DFT results

Within revPBE, TaNbP₂ in P3m1, no. 156 (remark: doubtful) is found to have a density of states N(E) averaged over approximately EF ± 0.2 eV of 0.422 states/eV per atom. Within PET-OMAD-S (machine-learned potential), ScSnSe₂I in I4̄m2, no. 119 is found to have a volume per atom of 32.4 Å³ per atom. TlPbBr₃ in Pm3̄m, no. 221 was studied in PBE, where its lowest zone-center optical phonon frequency (negative if imaginary) equals -42.23 1/cm. Na2O in Pn-3m was studied in PET-OMAD-S (machine-learned potential) (remark: doubtful: the cell is unstable against strain in DFT), where its Voigt–Reuss–Hill shear modulus equals 17.97 GPa, its VRH Young's modulus equals 45.77 GPa, its C11 equals 40.83 GPa, its C12 equals 30.05 GPa, its C44 equals 37.83 GPa and its ν_VRH equals 0.273. Within SevenNet-0 (machine-learned potential), KMgBi in P4/nmm, no. 129 is found to have a lowest zone-center optical phonon frequency (negative if imaginary) of 50.26 1/cm. Within HSE06@PBE, Ba₂HfZrO₆ in P4/mmm, no. 123 is found to have a theoretical smallest valence-to-conduction band gap at the same k-point of 5.181 eV. Within r²SCAN+rVV10, a free-standing 2D crystal of Sn₂SeTe is found to have a VBM depth below vacuum of 4.09 eV. RbCa₄AsO₃ in P6̄m2, no. 187 (same cell size and shape as KCa₄AsO₃) was studied in revTPSS, where its electron effective mass m* equals 0.39 mₑ. CuSn₄ in Ccce, no. 68 (biaxially strained by -2% in the (001) plane) was studied in CHGNet 0.3.0 (machine-learned potential), where its volume per atom equals 24.5 Å³ per atom. Within PBEsol, LaIr₃GeSi in P6/mmm, no. 191 (biaxially strained by -3% in the (0001) plane) is found to have a cell length a of 5.435 Å, a c of 7.666 Å, a calculated density of 13.82 g/cm³, an avg. NN distance rNN of 2.563 Å, a shortest center-to-vertex distance in the La coordination polyhedron of 3.138 Å and a d_max from La to its first coordination shell of 3.833 Å. Zn₆S₂Se₃Te in P3m1, no. 156 was studied in HSE06@PBE, where its theoretical band gap equals 1.17 eV. ZrSiC₂ in P6₃mc, no. 186 (under uniaxial strain of -0.75% in the [0001] direction) was studied in optB88-vdW, where its hole eff. mass (directional harmonic avg.) equals 0.680 mₑ. Measurements on unstrained CdTe (zincblende, F-43m) find a hole mass of 0.66 m_e (77 K). Within r²SCAN+rVV10, wurtzite CdTe (biaxially strained by +3% in the (0001) plane) is found to have a hole eff. mass (directional harmonic avg.) of 0.194 mₑ. MoW₃Te₈ in Pm, no. 6 (under uniaxial strain of -1.2% in the [100] direction) was studied in PBE+D3(BJ), where its cell length a equals 6.209 Å, its cell length b equals 3.497 Å, its c equals 13.55 Å, its calculated density equals 9.424 g/cm³, its avg. NN distance rNN equals 2.742 Å and its shortest center-to-vertex distance in the Te coordination polyhedron equals 2.710 Å. Within PBE, BaSrZr2O6 in Amm2 (+3.38% shear strain between [100] and [010]) is found to have a theoretical smallest valence-to-conduction band gap at the same k-point of 3.446 eV. TaSbO₅ in Pm, no. 6 (under uniaxial strain of +3.6% in the [010] direction) was studied in PBE (remark: doubtful), where its average electronic part of the relative permittivity equals 5.158 and its static refractive index n(0) averaged over directions equals 2.271.